First-principles data

| Formula | System | Theory | Remark | Result |
|---|---|---|---|---|
| incoming H atom adsorbed on Ru(0001) with 7.9 O per nm² already on the surface | periodic surface cell of 1.02 square nanometres | rev-vdW-DF2 | this method missed its lab check on clean surfaces | E_form (ref. H2(g)) -0.21 eV; ΔΔE_ads vs. clean surface (positive = weaker binding) 0.41 eV |
| self-adsorbed Mo atom on the (111) plane of body-centred cubic Mo | supercell enlarged to 135 sites, unreconstructed | DFT (PBEsol) | not checked against measurements; this ideal face wouldn't be stable in equilibrium | E_f (relative to bulk) 0.22 eV |
| N on O's site in amorphous InGaZnO4 of low density (5.24 g/cm³) | at an O site originally bonded to Ga at 1.81 Å, Ga at 1.85 Å, Zn at 2.01 Å, Fermi level at the conduction band minimum, against ½N2 and ½O2 | HISS | a learned potential made the glass; not checked against measurements, and a related check on crystals missed; a single hole may be bound too weakly; one site in one model; may include the glass's own relaxation | defect formation energy, q = 0 4.67 eV |
| HCO adsorbed on the Rh(111) surface | - | RPBE//rev-vdW-DF2 | the same calculation in rev-vdW-DF2 missed its lab check; some starts fell apart, so it may be short-lived | E_f [CH4(g)/H2O(g)/H2(g) reference] 1.91 eV |
| CCH2CH2CCCHCHC adsorbed on the Ir(111) surface precovered with 5.8 × 10^14 O atoms/cm² | periodic surface cell of 1.03 square nanometres | r2SCAN+rVV10//rev-vdW-DF2 | the same calculation in rev-vdW-DF2 missed its lab check on clean surfaces; the layer rearranges into a higher form than its reference, and a lower one may exist | formation energy referenced to gas-phase CH4 and H2 9.12 eV; ΔΔE_ads vs. clean surface (positive = weaker binding) 1.62 eV |